Simulation summary

formula & symmetry & functional & aggregate shear-wave velocity V_S [km s⁻¹] & Debye temperature Θ_D from the average sound velocity [K] \\
\hline
TiTaGaAl & Pmmm, No. 47 & HISS & 3.271 & 430.5 \\
Sr2Au2ZnSi5 & Amm2, No. 38 & r²SCAN & 2.389 & 293.9 \\
Ba2CdO3 & Immm, No. 71 & GGA-PBEsol & 2.258 & 285.4 \\
Mg4Cu3AgAl4 & P2/m, No. 10 & EAM (force field) & 2.545 & 329.7 \\